Calculated properties

orthorhombic ThLa2Te5 [Pnma] | r2SCAN meta-GGA | elastic shear modulus: 24 GPa | modulus of elasticity in tension: 62 GPa
CsHf2Ge2S2 [I4/mmm], (001) surface | r2SCAN+rVV10 | work function: 2.30 eV
orthorhombic Y2Ge5(1 1 2) surface [Pmmn] | PET-MAD, on structures that it relaxed and DFT didn't (remark: on (112), O next to Y, H to Ge) | MLIP energy of adjacent coadsorbed H2O fragments (MLIP-relaxed structures): -1.28 eV
orthorhombic Hf2CaSiO7 [Cmcm], chlorine at an interstitial site | the study of a defect (r2SCAN, against HSE06's band edges) | mid-gap defect formation energy in the most favourable chemical-potential limit: 6.95 eV | interstitial incorporation energy of chlorine from its elemental phase, with the Fermi level at the centre of the band gap: 5.75 eV
orthorhombic AlInN2 [Pna21] | G0W0 from r2SCAN (with r2SCAN's spin-orbit coupling added) | calculated Eg^dir (G0W0+SOC): 3.11 eV | smallest vertical gap minus band gap by single-shot GW including spin-orbit effects: 0.00 eV
K2PdS [Cmcm] | HSE06 with spin-orbit coupling | Eg,dir − Eg (HSE06+SOC): 0.00 eV | HSE06 energy gap without minus with spin-orbit interaction: 0.01 eV
tetragonal AlInMgS4 [P4122] | HSE06 hybrid DFT | calculated E_gap: 2.83 eV
LiY2I3 [I4/mmm] | r2SCAN+rVV10 | formation energy: -1.13 eV/atom
monoclinic AgLa3Sb2Te2(1 3 0) surface [Cc] | r2SCAN+rVV10 | surface energy per unit area: 0.87 J/m²
tetragonal MnGe2O6 [P42/mnm] | r2SCAN+U+rVV10 | elastic shear modulus: 144 GPa | modulus of elasticity in tension: 364 GPa
rhombohedral WMg3O6 [R-3] | r2SCANh | total magnetic moment per atom: 0.00 μ_B/atom
monoclinic CaBaLi3PN4 [P21] | r2SCAN meta-GGA | calculated E_gap: 2.44 eV
tetragonal NbTaS [P4/nmm] | r2SCAN meta-GGA | formation energy: -0.77 eV/atom
monoclinic MoTeSe [P21/c] | HSE06 hybrid DFT | calculated E_gap: 0.00 eV
chalcopyrite CaGeN2 | r2SCAN meta-GGA | formation energy: -0.80 eV/atom
orthorhombic ZnIr2Y2 [Immm] | revTPSS | calculated density: 10.62 g/cm3 | total DOS at the Fermi energy: 0.48 per eV per atom
B2 AgMg(2 1 1) surface | r2SCAN meta-GGA | surface energy per unit area: 1.07 J/m²
Cs6K2BaTi2O9 [P-1] | r2SCAN meta-GGA | calculated density: 4.39 g/cm3 | energy of cohesion: 4.38 eV/atom
cubic IrNiY2(1 1 1) surface [Fm-3m] | r2SCAN meta-GGA (remark: on (111), next to Ni and Y) | CH4 dissociated-state energy with the fragments next to each other (r2SCAN meta-GGA): -0.45 eV
Rh5Si4 [P21/m], (110) surface | r2SCAN meta-GGA | surface energy per unit area: 1.84 J/m²
Mg3CdS4 [I4/mmm], (001) surface, against: water | r2SCAN+rVV10 | ionization potential (semilocal DFT): 5.07 eV | electron affinity Eea calculated with a semilocal XC functional: 3.61 eV
monoclinic BeZnMg3Te5 [P21], carriers: holes | HSE06 hybrid DFT | minimum effective mass of holes over all directions at the HSE06 level: 0.67 m₀ | largest principal hole effective mass (HSE06): 0.94 m₀ | assured hole DOS mass mdh calculated with the HSE06 hybrid functional: 0.80 m₀ | Nv*K* for holes (HSE06): 1.0 | assured hole Fermi surface complexity factor (HSE06): 1.0 | smallest HSE06 direct gap between the top two valence bands near the band edge: 0.02 eV
monoclinic Pd5Ti2(1 1 1) surface [C2/c] | r2SCAN meta-GGA | surface energy per unit area: 1.86 J/m²
Cr18Si5O33(CH3)5(BO3) [P3] | r2SCAN+U+rVV10 | cell volume per atom: 11.1 A^3/atom
monoclinic LiSr8Cu3As7O32S [Pm] | r2SCAN+U | elastic shear modulus: 19 GPa | modulus of elasticity in tension: 52 GPa
cubic AgK2SbS3 [P213] | HSE06 hybrid DFT | calculated direct gap Eg^dir: 3.06 eV | calculated band gap with SOC: 2.94 eV
rhombohedral Co4Si3B [R3] | r2SCAN meta-GGA | formation energy: -0.31 eV/atom
orthorhombic Pb3Pd5 [Cmcm] | r2SCAN meta-GGA | total magnetic moment per atom: 0.00 μ_B/atom
triclinic Be4CuTe3SeI [P1] | a search for surface states (r2SCAN) | calculated total extent of surface states into the band gap: 0.40 eV | calculated extent of occupied surface states into the band gap: 0.00 eV | calculated energy depth to which empty surface states extend into the bandgap: 0.40 eV
orthorhombic Cu4TeS [C2221] | HSE06 hybrid DFT | calculated direct gap Eg^dir: 1.35 eV
orthorhombic Ni2Hf3Si3 [Cmcm] | r2SCAN meta-GGA | formation energy: -0.91 eV/atom
Sr2PrSbO6 [P21/c] | r2SCAN meta-GGA | calculated density: 5.92 g/cm3 | formation energy with respect to competing phases: -17 meV atom⁻¹ [experiment: Sr2PrSbO6 (tetragonal): density = 6.02 g/cm³]